Simulation summary

Task: estimate the PBEsol on r²SCAN geometries result for magnesium in place of an tungsten atom in amorphous W39Si23N38 (mean over sites) (remark: not checked against measurements; a learned potential made the glass; only 2 sites gave a value; sites were chosen for an easy hop of the host's atom).
Answer: vacancy-hop activation energy relative to W self-diffusion (migration barrier difference minus binding energy) -0.75 eV

Q: What does r2SCAN meta-GGA give for potassium in place of an tungsten atom in amorphous WSi2 (mean over sites) (remark: not checked against measurements; a learned potential made the glass; some hops differ from the host atom's; only 1 site gave a value; sites were chosen for an easy hop of the host's atom)?
A: The vacancy-hop activation energy relative to W self-diffusion (migration barrier difference minus binding energy) is -4.00 eV.